Calculated properties

formula, space group, method, result
BaMg6Ag2, P4/mmm, r2SCAN meta-GGA, n(Ba 5p) per atom summed over filled states 6.0; occupied Ba 5p band center relative to the Fermi level -13.82 eV; n(Ag 4d) per atom summed over filled states 9.9; occupied Ag 4d band center relative to the Fermi level -5.05 eV
SrSnOTe, Pbcm, r²SCAN+rVV10, n(Sn 5s) per atom summed over filled states 1.5; centre of gravity of the occupied Sn 5s states with respect to the top of the valence band -5.38 eV; n(Sn 5p) per atom summed over filled states 1.7; centre of gravity of the occupied Sn 5p states with respect to the top of the valence band -3.06 eV; n(O 2p) per atom summed over filled states 5.1; centre of gravity of the occupied O 2p states with respect to the top of the valence band -3.73 eV
Y2NiIrIn4, Amm2, r2SCAN meta-GGA, n(In 5s) per atom summed over filled states 1.1; occupied In 5s band center relative to the Fermi level -6.09 eV; n(In 5p) per atom summed over filled states 2.3; occupied In 5p band center relative to the Fermi level -2.97 eV
Sr2CaGa, I-4, r2SCAN meta-GGA, n(Ga 4s) per atom summed over filled states 1.7; occupied Ga 4s band center relative to the Fermi level -5.66 eV; n(Ga 4p) per atom summed over filled states 3.6; occupied Ga 4p band center relative to the Fermi level -1.01 eV
Zr2VZnN, P4/mmm, r2SCAN meta-GGA, n(Zr 4d) per atom summed over filled states 3.1; occupied Zr 4d band center relative to the Fermi level -2.21 eV; n(V 3d) per atom summed over filled states 3.7; occupied V 3d band center relative to the Fermi level -1.77 eV; n(Zn 3d) per atom summed over filled states 9.9; occupied Zn 3d band center relative to the Fermi level -7.10 eV
Ho2Al3Ge4, Cmce, r2SCAN meta-GGA, n(Ho 5d) per atom summed over filled states 2.2; occupied Ho 5d band center relative to the Fermi level -3.43 eV; n(Al 3p) per atom summed over filled states 1.9; occupied Al 3p band center relative to the Fermi level -5.43 eV; n(Ge 4s) per atom summed over filled states 1.3; occupied Ge 4s band center relative to the Fermi level -8.95 eV
Ni3CoSe2S2, Cmm2, r2SCAN meta-GGA, n(S 3p) per atom summed over filled states 4.6; occupied S 3p band center relative to the Fermi level -4.84 eV
La3Au8In3, Immm, r2SCAN meta-GGA, n(In 5s) per atom summed over filled states 1.2; occupied In 5s band center relative to the Fermi level -5.87 eV; n(In 5p) per atom summed over filled states 2.3; occupied In 5p band center relative to the Fermi level -3.40 eV